Calculated properties

PtFeO3 in Cmmm; SevenNet-l3i5 (machine-learned potential); V/N: 11.0 A^3/atom
ordered HgSe0.2Te0.8 in I-4, gold substituting for mercury (next to 4 Te), substituted fraction x = 1/15; HSE06; calculated highest occupied to lowest unoccupied eigenvalue gap: 0.000 eV
Ni4Sr2GeSi in P-3m1, neutral silicon antisite on the nickel site (next to 3 Ge and 3 Ni), 32 atoms/cell; MS-PBEl; near-Fermi-level density of states (DOS, window half-width ≈ 0.4 eV): 0.544 states/eV per atom
InPd4PtGe in P4/mmm, neutral palladium antisite on the germanium site, 28-atom supercell, referenced to the pure elements; HSE06 (remark: doubtful: it includes the strain energy of another functional's geometry); formation enthalpy: 4.09 eV
In2Na2AsP in P-1; HSE06; B0: 33 GPa
Pb6MgS7 in P-1, tellurium substituting for sulfur (site 4 of 4), substituted fraction x = 1/14; PET-OMAD-S (machine-learned potential); substitutional energy: 0.81 eV
Al6CuAg in Fm-3m, neutral vacancy on the silver sublattice, 32-atom supercell, referenced to the pure elements; MACE-MPA-0 (machine-learned potential); formation enthalpy: 0.26 eV
Hf5CN4 in I4/mmm, (001) face, 11.3 Å thick layer; LDA (remark: doubtful: it includes the strain energy of another functional's geometry); γ_surf: 2.11 J m⁻²
Cu6YO8 in Fm-3m, boron substituting for oxygen, substituted fraction x = 1/32; r²SCAN; unit-cell parameter a: 9.288 angstrom; average bond length at the dopant site (3 nearest neighbors): 1.395 angstrom; change in cell volume per atom: 2.484 %
CaZn3Al in I4mm, (100) surface, 6.2 Å film; SOGGA; electron work function: 3.70 eV
AgAu in Imma, (001) face, 12.1 Å thick layer; r²SCAN; near-Fermi-level density of states (DOS, window half-width ≈ 0.2 eV): 0.293 states/eV per atom
Pb6Se5Te in Pmmm; MS1; calculated largest eigenvalue gap in the neighborhood of the Fermi level: 0.360 eV; calculated highest occupied to lowest unoccupied eigenvalue gap: 0.360 eV
Hf2ZnN in R-3m, (11-20) surface, 6.4 Å film; r²SCAN; γ_surf: 2.13 J m⁻²
Li5NBr2 in Immm, (010) face, 14.9 Å thick layer; MS1; calculated direct gap Eg,dir: 1.675 eV
Zr6Zn5In in Immm, (001) surface, 19.6 Å film; HSEsol (remark: doubtful: it includes the strain energy of another functional's geometry); γ_surf: 1.95 J m⁻²
Cu2BaSi in R-3m; r²SCAN; unit-cell parameter a: 4.168 angstrom; c-axis length: 16.93 angstrom
InBa3Se4Cl in I4/mcm, tin substituting for indium, substituted fraction x = 1/4; PBEsol (remark: doubtful: it relaxed to a cell whose proportions differ from the given one's by over 8%); calculated largest eigenvalue gap in the neighborhood of the Fermi level: 1.438 eV; calculated highest occupied to lowest unoccupied eigenvalue gap: 0.000 eV
silver(II) sulfate (AgSO4) in P-1, neutral vacancy on the oxygen sublattice (site 2 of 4), 36-atom supercell, referenced to the pure elements; SevenNet-0 (machine-learned potential); formation enthalpy: 1.56 eV
CrBa2O3F in P4/nmm, (100) face, 7.9 Å thick layer; HSE06; calculated electronic band gap: 2.40 eV
GaGeSb in R-3m; r²SCAN; near-Fermi-level density of states (DOS, window half-width ≈ 0.2 eV): 0.061 states/eV per atom
MnIr4Ga3 in I4/mmm, Mg substituting for Mn, 1 in 4; PBEsol; substitutional energy: -0.83 eV
AlIn3P2SbAs in Cm; MACE-MPA-0 (machine-learned potential); enthalpy of formation: -0.24 eV atom⁻¹
ScCuSe2 in P3m1; PBEsol; B0: 80 GPa
Mo5W4 in I4/mmm, (110) face, 13.3 Å thick layer; vdW-DF-C09; electron work function: 4.42 eV